Crystal & Symmetry & expt. & Method & Shear modulus [GPa] & Young's modulus [GPa] & Poisson ratio & Density [g/cm³] & Hydrostatic bulk modulus [GPa] & Universal anisotropy index \\
\hline
Ti4GeAsN2 & P-6m2 & - & DFT-r2SCAN & 104 & 262 & 0.26 & 5.94 & 181 & 0.36 \\
Cu$_3$Mo$_4$O$_{12}$ & R$\bar{3}$, no. 148 & - & r2SCAN+U & 99.1 & 259 & 0.31 & 6.08 & 222 & 0.69 \\
K$_2$CeYSe$_4$ & P2/m, no. 10 & - & r2SCAN+rVV10 & 24.9 & 61.7 & 0.24 & 4.33 & 39.0 & 0.64 \\
Sc$_4$PSe$_3$ & I4/mmm, no. 139 & - & DFT-r2SCAN & 55.0 & 137 & 0.25 & 4.65 & 89.2 & 0.77 \\
Ba3ZnRu2O9 & P63/mmc & - & DFT-r2SCAN & 52.8 & 138 & 0.31 & 6.66 & 121 & 0.29 \\
YNi$_5$Al$_7$ & Imm2, no. 44 & - & DFT-r2SCAN & 92.4 & 227 & 0.23 & 5.30 & 141 & 0.19 \\
La$_2$RhIr$_3$Si$_4$ & P$\bar{4}$m2, no. 115 & - & DFT-r2SCAN & 102 & 249 & 0.22 & 10.1 & 143 & 0.47 \\
Y$_3$Au$_4$In$_2$ & Amm2, no. 38 & - & DFT-r2SCAN & 37.2 & 98.8 & 0.33 & 10.6 & 94.2 & 0.48 \\
Ca5SnS6 & C2/m & - & DFT-r2SCAN & 38.9 & 96.3 & 0.24 & 3.01 & 60.8 & 0.46 \\
CuAl2Cl8 & P21/c & - & r2SCAN+rVV10 & 6.2 & 15.7 & 0.27 & 2.39 & 10.9 & 0.97 \\
MnAsO$_4$ & P2$_1$/c, no. 14 & - & r2SCAN+U & 46.0 & 114 & 0.24 & 4.46 & 62.8 & 0.99 \\
hexagonal Mn$_5$Si$_3$ & - & density 6.024 g/cm³ (Mn5Si3 type) & DFT-r2SCAN & 87.7 & 219 & 0.25 & 5.89 & 147 & 0.48 \\
CdGe$_2$O$_5$ & P$\bar{1}$, no. 2 & - & DFT-r2SCAN & 64.2 & 167 & 0.30 & 6.24 & 122 & 1.7 \\
TmAgGe & P$\bar{6}$2m, no. 189 & - & DFT-r2SCAN & 59.5 & 148 & 0.24 & 9.73 & 96.4 & 0.05 \\
Tl$_2$Zn(SO$_4$)$_2$·6H$_2$O & P2$_1$/c, no. 14 & - & DFT-r2SCAN & 9.5 & 25.7 & 0.35 & 3.81 & 28.3 & 0.98 \\
parafransoletite (Ca$_3$Be$_2$(HPO$_4$)$_2$(PO$_4$)$_2$·4H$_2$O) & - & density 2.54 g/cm³ (parafransoletite, specific gravity) & DFT-r2SCAN & 35.2 & 87.7 & 0.24 & 2.58 & 56.5 & 0.67 \\
Y8SiSe3S4 & R-3m & - & DFT-r2SCAN & 51.7 & 129 & 0.25 & 5.05 & 86.6 & 1.2 \\
KEuPS$_4$ & Pnma, no. 62 & - & r2SCAN+rVV10 & 7.7 & 20.9 & 0.35 & 3.31 & 23.1 & 5.1 \\
PdGe$_2$ & Pnnm, no. 58 & - & DFT-r2SCAN & 47.4 & 125 & 0.32 & 7.92 & 109 & 0.76 \\
Sn2Sb2Te5 & P-3m1 & - & r2SCAN+rVV10 & 23.8 & 58.4 & 0.23 & 6.39 & 34.3 & 1.7 \\
ErCuIn & P$\bar{6}$2m, no. 189 & - & DFT-r2SCAN & 46.0 & 117 & 0.28 & 9.43 & 87.1 & 2.0 \\
PdPtCuAl & Pmmm, no. 47 & - & DFT-r2SCAN & 84.5 & 222 & 0.31 & 11.9 & 197 & 0.59 \\
Sr$_2$NiAgAs$_4$ & Amm2, no. 38 & - & DFT-r2SCAN & 25.3 & 67.7 & 0.34 & 6.11 & 69.5 & 0.46 \\
ZrNb$_3$Co$_8$ & P3m1, no. 156 & - & DFT-r2SCAN & 58.1 & 158 & 0.36 & 8.79 & 192 & 0.19 \\